Simulation summary

[r²SCAN+rVV10] clean AlN(10-10), reaction Mg(C5H5)2(g) → MgC5H5* + C5H5* (dissociative adsorption; MgC5H5 goes to the Al atom and C5H5 to the N atom) at two top atoms that face each other across a trough (bare Al and bare N), 1.23 nm² cell (remark: crowded by its periodic images; the saddle covers only part of the step): TS distance between the Mg and Al atoms that become bonded = 2.80 angstrom, TS distance between the C and N atoms that become bonded = 2.10 angstrom, length of the shortest of 5 scissile Mg–C bonds in the TS geometry = 2.22 angstrom, length of the longest of 5 scissile Mg–C bonds in the TS geometry = 4.18 angstrom, lower bound on the imaginary vibrational wavenumber of the transition state = 313 cm^-1